Computed values

As2Cd2Sr(10-11) (P-3m1, no. 164), 3.4 Å film | PBE | ionization potential: 3.88 eV
Al8Cu2IrPt (P422, no. 89) | PET-MAD-S 1.6 (machine-learned potential) | energy of formation: -0.46 eV per atom
AlMo (P2/m, no. 10) | revTPSS | density of states within about 0.4 eV of the Fermi level: 0.625 states/eV per atom
TiOCl (Pmmn), sheet, 2 layers | r2SCAN+D3(BJ) | cleavage energy: 0.31 J/m²
FNSr2(11-20) (R-3m, no. 166), 5.7 Å film | PBE | ionization potential: 2.45 eV
MoN2Ta (P-3m1, no. 164), neutral N interstitial, 36-atom cell | LDA | density of states within about 0.4 eV of the Fermi level: 0.349 states/eV per atom
C4Ti2WZr(11-20) (R-3m, no. 166), 6.2 Å film | r2SCAN+rVV10 (remark: doubtful: it includes the strain energy of another functional's geometry) | surface energy: 3.53 J/m²
BiGeSbTe4 (R3m, no. 160), neutral Te-on-Sb antisite defect, 28-atom cell | r2SCAN | theoretical gap between filled and empty levels: 0.000 eV
NNbTa (P3m1, no. 156), Mo at the Ta position, 1 in 9 | PET-OMat-S (machine-learned potential) | substitution energy: 0.98 eV
half-Heusler MnNiSb(110), 10.3 Å film | r2SCAN | work function: 4.58 eV
AlAsGa5P5 (P1, no. 1) | r2SCAN | volume: 20.9 Å³ per atom
Sr2ZrSnO6 (Fm-3m) | LDA | bulk modulus: 175 GPa
NbS4W (P-6m2, no. 187), neutral missing Nb atom, 24-atom cell, from the pure elements | LDA (remark: doubtful: it includes the strain energy of another functional's geometry) | defect formation energy: 5.86 eV
Cd3MgS4 (P-43m, no. 215), P at the S position, 1 in 16 | PBE | lattice constant a: 5.875 Å | mean distance from the doped site to its 4 nearest neighbours: 2.521 Å | change in volume per atom: 0.260 %
O9Pb3Ti2Zr (P4mm, no. 99), neutral missing O atom (site 2 of 6), 30-atom cell | PBEsol (remark: doubtful) | net spin moment of the cell: 0.125 μB | largest spin moment on one atom: 0.062 μB
MoCo2B4 (Immm), (100) surface, 4.5 Å film | PBE | net moment: 0.17 μB per atom
CaInPd2Sr (Cc, no. 9) | PBEsol | energy of formation: -0.67 eV per atom
C3GeSi3Sn (Cm, no. 8) | PBEsol | energy of formation: 0.30 eV per atom
Br2ClCsPb (P4/mmm, no. 123) | MACE-MPA-0 (machine-learned potential) | shear modulus (Hill average): 8.49 GPa | Young's modulus (Hill average): 22.41 GPa | highest zone-centre vibration of the computed cell: 104.4 cm⁻¹ | Poisson's ratio (Hill average): 0.321 | longitudinal speed of sound in a polycrystal: 2.743 km/s | transverse speed of sound in a polycrystal: 1.410 km/s
6R-I2Pb, two-dimensional crystal, 2 layers | HSE06 | ionization potential: 6.79 eV
galena (PbS) (Fm-3m, no. 225) | PBE | lattice constant a: 6.012 Å | density: 7.312 g/cm³ | mean distance to the nearest neighbour: 3.006 Å | mean distance from Pb to its 6 nearest neighbours: 3.006 Å [experiment: a = 5.936 Å (halite, 298 K), density = 7.6 g/cm³ (rock salt, 300 K)]
C2HfSi(11-20) (P3m1, no. 156), 8.3 Å film | HSE06@PBE | theoretical band gap: 1.77 eV
PtTe (R-3m, no. 166), P at the Te position, under +1% of biaxial strain in the (0001) plane, 12.5% P | SCAN | density of states within about 0.4 eV of the Fermi level: 0.427 states/eV per atom
GeSiW (I4mm, no. 107) | PBEsol | bulk modulus: 212 GPa